DFT results

r2SCAN gives La2UO6 (space group Immm) a magnetic moment of 0.0 μB/atom.

r²SCAN+rVV10 gives BaThN2 (space group P6_3/mmc) a magnetic moment of 0.0 μB/atom.

r²SCAN+rVV10 predicts that Ga2GeTe (space group I-42d) has a magnetic moment of 0.0 μB/atom.

r²SCAN+rVV10 predicts that tin(II) chloride (space group Fm-3m) has a magnetic moment of 0.0 μB/atom.

r²SCAN+rVV10 gives tin(IV) sulfide (space group P-31c) a magnetic moment of 0.0 μB/atom.

r2SCAN predicts that CsMg4SnSb2 (space group P4/mmm) has a magnetic moment of 0.0 μB/atom.

r2SCAN predicts that ordered Cs0.5Na0.5As (space group P2_12_12_1) has a magnetic moment of 0.0 μB/atom.

r2SCAN predicts that CdZn3Ti2O8 (space group C2) has a magnetic moment of 0.0 μB/atom.

r2SCAN gives Cs2RbYF6 (space group P-1) a magnetic moment of 0.0 μB/atom.

r²SCAN+rVV10 predicts that SrAu4Zn (space group P-6m2) has a magnetic moment of 0.0 μB/atom.

vdW-DF-cx predicts that rhombohedral LN (space group R3c) has a magnetic moment of 0.0 μB/atom.

r2SCAN predicts that Tl2CuScBr6 (space group Fm-3m) has a magnetic moment of 0.0 μB/atom.

r²SCAN+rVV10 gives LaHfN2 (space group R-3m) a magnetic moment of 0.0 μB/atom.

r²SCAN+rVV10 predicts that Na2LiSbSe3 (space group Pna2_1) has a magnetic moment of 0.0 μB/atom.

r²SCAN+D4 predicts that NOClF4 (space group Cm) has a magnetic moment of 0.0 μB/atom.

r2SCAN gives NaSrLaI6 (space group P-31c) a magnetic moment of 0.0 μB/atom.

HSE06 gives BaSrBiTaO6 (space group P2_1) a magnetic moment of 0.0 μB/atom.

r2SCAN predicts that K3CaIrH6 (space group P312) has a magnetic moment of 0.0 μB/atom.

r²SCAN+rVV10 gives Ca3GeSe4 (space group R3m) a magnetic moment of 0.0 μB/atom.

r2SCAN gives Ba2Ti3O8 (space group P4bm) a magnetic moment of 0.0 μB/atom.

PBEsol predicts that Li2PdGa (space group F-43m) has a magnetic moment of 0.0 μB/atom.

vdW-DF-cx gives BaCdTe2 (space group Cmc2_1) a magnetic moment of 0.0 μB/atom.

r2SCAN gives MgIn2 (space group P4/mmm) a magnetic moment of 0.0 μB/atom.

r2SCAN predicts that SrGa2As2 (space group P6_3/mmc) has a magnetic moment of 0.0 μB/atom.